We ran r²SCAN on Fe2CrCSn in P4/mmm (+1% biaxial strain in the (001) plane) (remark: doubtful) and found that its volume is 12.6 Å³ per atom.

We ran HSE on In₉PdNi₅ in P31m, No. 157 and found that its energy of formation is -0.32 eV per atom.

We ran SevenNet-0 (machine-learned potential) on FePtGa2 in P4/mmm and found that its bulk modulus is 114 GPa.

We ran GGA-PBEsol on Cr₂BaO₅ in Pmmn, No. 59 and found that its bulk modulus is 70 GPa.

When Mn₃Ba₂O₅ in Immm, No. 71 is calculated with SevenNet-0 (machine-learned potential), the volume is 15.7 Å³ per atom.

We ran rVV10 on Al₂Ir₂FeMnSc₂ in P4̄m2, No. 115 and found that its net moment is 0.37 μB per atom.

We ran BEEF-vdW on HgPbS₂ in P4/mmm, No. 123 (remark: without LO-TO splitting) and found that its top optical phonon is 164 cm⁻¹.

When NbRu5NiAl5 in I-4m2 is calculated with SevenNet-l3i5 (machine-learned potential), the lowest optical phonon at the zone centre (negative if imaginary) is 94.67 cm⁻¹.